Calculated properties

| Crystal | Symmetry | Case | Theory | Remark | Result | expt. |
|---|---|---|---|---|---|---|
| NiCu2Ru6 | Immm | - | DFT-PBEsol | - | density of states within about 0.4 eV of the Fermi energy 0.858 states/eV per atom; mixing enthalpy with respect to I4/mmm NiCu<sub>8</sub> and I4/mmm NiRu<sub>8</sub> 55.67 meV/atom | - |
| hexagonal InGaO<sub>3</sub> | - | Sc on the Ga site, 1-in-6 replacement | GW (G0W0 from HSE06) | - | theoretical max. energy gap near E<sub>F</sub> 4.094 eV; theoretical HOMO-LUMO gap 4.094 eV | undoped InGaO3 (β-Ga2O3 type, C2/m): band gap = 3.3 eV (approximate) |
| HfZrCN | P3m1 | - | DFT-PBEsol | - | incompressibility 249 GPa | - |
| Cu3AsS4 | P-43m | Sb substituting for S, 1 in 16 | DFT-HSE06 | - | density of states within about 0.4 eV of the Fermi energy 0.196 states/eV per atom | - |
| HfMoSi | P31m, no. 157 | W on the Mo site, 1-in-9 replacement | DFT-r2SCAN | - | unit-cell parameter a 7.026 Å; lattice parameter c 3.455 Å; ⟨d⟩ from the doped site to its 4 NNs 2.576 Å; lattice volume change on a per-atom basis -0.025 % | - |
| CuTaVO<sub>6</sub> | P1, no. 1 | - | WC | not the ground state; doubtful: it includes the strain energy of another functional's geometry | mixing enthalpy with respect to P-1 CuV<sub>2</sub>O<sub>6</sub> and P-1 CuTa<sub>2</sub>O<sub>6</sub> 3.943 meV/atom | - |
| La3ZnCd2Ga9 | F222 | - | DFT-r2SCAN | - | mean atomic volume 20.9 Å³/atom | - |
| Ag<sub>6</sub>Al<sub>5</sub> | Cm, no. 8 | neutral Ag vacancy (site 1 of 6), supercell of 33 atoms | DFT-r2SCAN | - | average displacement of first-nearest-neighbor atoms away from the defect site -0.043 Å; maximum host-atom displacement Δr<sub>max</sub> 0.107 Å | - |
| infinite-layer CaCuO<sub>2</sub> | - | Ni on the Cu site, 1-in-8 replacement | DFT-PBEsol | doubtful | energy of substitution -0.03 eV | - |
| ordered HfS<sub>1.5</sub>Te<sub>0.5</sub> | C2/m, no. 12 | 2D sheet, 4L | rev-vdW-DF2 | - | EA 5.07 eV | - |
| Mg<sub>2</sub>Y<sub>3</sub>Au<sub>2</sub>AgIn | Cm, no. 8 | Cu on the Au site, 1-in-6 replacement | DFT-PBEsol | - | density of states within about 0.4 eV of the Fermi energy 0.673 states/eV per atom | - |
| ordered Ga<sub>0.5</sub>Al<sub>0.5</sub>As | Pm, no. 6 | neutral As vacancy (site 6 of 6), relative to the pure elements, supercell of 48 atoms | DFT-PBEsol | - | E<sub>f</sub> 3.40 eV | - |